Calculated properties

compound	space group	case	functional	remark	result
free-standing monolayer 1H-MoS₂ with a 21.8°, S-S-bonded 5-7 tilt boundary and one adsorbed Au atom	-	-	r2SCAN+rVV10	not checked against measurements; a trap on the path costs more to leave	through-sheet diffusion barrier from where the atom lands 0.59 eV
methyl-terminated OSG (SiCOH) with Me/Si ≈ 0.67 (Si₂₇C₁₈O₄₅H₅₄ cell)	-	reaction Si-CH3 + H2O → Si-OH + CH4 of one molecule with one Si-CH3 bond, at one 1.83 Å bond picked for a low transition state, with the attacked Si bonded to 3 O and 1 C, and the leaving C to 3 H and 1 Si at angles of 111°, 111° and 111° to the bond	transition-state theory on r2SCAN+rVV10	not checked against measurements; the glass is a bond-switching model; no tunnelling or back reaction	pre-exponential factor including the ZPE term at 900 °C (log10 of the value in s⁻¹) 11.5
Ge(100)-(2×1), with one H on each dimer atom	-	etch step (*Ge)2(*GeH)GeF + HF(g) + HF(g) → (*Ge)2GeF2 + *GeH2 + HF(g) (HF breaking the Ge-Ge dimer bond, with a second HF as the proton's relay), 1.28 nm² cell	HSE06-D3(BJ)//r2SCAN+rVV10	not checked against measurements	co-adsorption energy of the two reactant molecules (negative if bound) -0.86 eV; ΣE(isolated products) − ΣE(isolated reactants) -0.50 eV; relative energy of the adsorbed product state (separated reactants = 0) -0.89 eV; desorption energy of the gas-phase product 0.39 eV
amorphous SiO₂ surface at a coverage of 4.1 OH per nm²	-	F atom (bonded to B; one of 2 alike) of intact adsorbed BF3, coverage 0.69 per nm²	HSE06 ΔSCF on r2SCAN+rVV10 geometries	not checked against measurements; one small patch, and a learned potential made the glass; the surface is metastable, as it has a lower form; at best metastable, as a reacted form is lower	F 1s binding energy minus that of F bonded to B in gaseous BF₃ -2.58 eV
a C dangling bond (backed by three Si) near the interface of SiO2 on 4H-SiC(11-20)	-	0.9 Å into the 4H-SiC from interface 1	HSE06	one site in one model; one charge is only metastable; this method failed its lab check	+1/0 trap level above the valence band edge of 4H-SiC -0.14 eV; depth of the +1/0 charge transition level below the conduction band edge of 4H-SiC 3.27 eV; +1/0 trap level above the valence band edge of amorphous SiO₂ 2.27 eV; (+1/0) charge transition level below the CBM of amorphous SiO₂ 5.21 eV
gaseous SiHEt	-	name: ethylhydridosilicon	ωB97M-V without VV10//ωB97X-D3(BJ)	-	magnitude of the dipole moment 1.59 D
Mo₂N	I4₁/amd	substitutional Ru on the Mo site	optB86b-vdW on r2SCAN geometries	not checked against measurements; the host's order may not be its lowest; the perfect host can distort, which makes this less sure; may not be converged with the cell's size	defect formation energy of dissolved Ru, chemical potentials fixed by bulk Ru and bulk Mo 0.72 eV
aqueous-phase [Bi(H₂PO₄)(OH)(H₂O)₄]+	-	pentagonal pyramidal, singlet, ligand bound by 1 phosphoryl O, protonated at phosphoryl O ×2; ligand, in any protonation state: phosphate	B3LYP-D4/C-PCM with no outer waters	-	bond length from Bi to the ligand's phosphoryl O 2.326 Å; Bi–O distance to the hydroxido ligand 2.145 Å; shortest Bi–O(water) distance 2.485 Å; longest Bi–OH2 bond length 2.603 Å
the gas-phase reaction ZnMe(SiH3) → ZnMe + SiH3	-	-	a collision-limit estimate on CCSD(T)//PBE0-D3(BJ)	not checked against measurements	upper-bound log10 k(p→∞) at 200 °C, with k in s⁻¹ -15.3; upper-bound log10 k(p→∞) at 300 °C, with k in s⁻¹ -9.6; upper-bound log10 k(p→∞) at 400 °C, with k in s⁻¹ -5.6
reaction Al(Me-amd)(CH3)2* → Al(CH3)2* + Me-amd* on Ru(0001)	-	Me-amd: N,N'-dimethylacetamidinate	optB88-vdW//rev-vdW-DF2	the same calculation in rev-vdW-DF2 missed its lab check; a bond is so stretched that an adsorbate may be little more than its pieces	transition-state energy relative to the adsorbed reactant 0.29 eV
wurtzite AlN	-	substitutional P on the Al site, charge +2	HSE06	-	separation between the phosphorus atom and each of its 4 nearest nitrogen atoms 1.69 Å; P–N stretching force constant for the 4 nearest N neighbors 14.3 eV/Å²
a free-standing (001) film of 6 cation layers cut from polar orthorhombic (Pca21) Hf0.5Zr0.5O2	-	polar axis c, Hf and Zr in alternate planes, 1×2 cell, with 2 × (OH⁻ added on the positive face and H⁺ added on the negative face), doped with 1 Ti for Hf per 53 Å² cell, dopants in the outermost cation layer at the polarization's negative face	one-shot HSE06 on r2SCAN+rVV10 orbitals and geometries	not checked against measurements; sensitive to the arrangement of H; the k-mesh can miss a band edge	ionization energy at the positive polar face 7.50 eV; ionization energy (IE) at the face with negative polarization charge 7.86 eV; E_vac − E_CBM at the positive polar face 2.19 eV; depth of the conduction band minimum below the vacuum level of the negative polar face 2.55 eV; calculated bandgap (counting any surface states) 5.30 eV
the gas-phase ion-pair formation e⁻ + Ta(NMe2)5 → Ta(NMe2)4⁺ + NMe2⁻ + e⁻	-	-	PBE0-D3(BJ)//ωB97X-D3(BJ)	not checked against measurements	thermochemical threshold E_th(0 K) 6.62 eV
tetragonal P42/nmc Hf₀.₅Zr₀.₅O₂ with Te substituting 3.12% of the cations	-	stress-free, one quasi-random Zr16Hf15TeO64 cell	LDA	not checked against measurements	smallest of the three pseudocubic lattice parameters 5.026 Å; intermediate pseudo-cubic cell parameter 5.027 Å; length of the longest pseudocubic cell edge 5.113 Å
gaseous IrCp(NH3)⁻	-	doublet, rearranged, anion of: ammine(cyclopentadienyl)iridium	r2SCAN-D4//ωB97X-D3(BJ)	-	ΔE_el(doublet → quartet) 0.38 eV
SiMe3(NMe2) adsorbed on fluorinated anatase TiO2(101), with 5.2 terminal F and 5.2 bridging F per nm²	-	coverage 0.86 per nm², intact	HSE06-D3//r2SCAN+rVV10	not checked against measurements; its spin isn't that in which it was relaxed; the program warned about an electronic state; the gap nearly closes, so it's sensitive to the cell and method	binding energy to the surface (negative if bound) -0.62 eV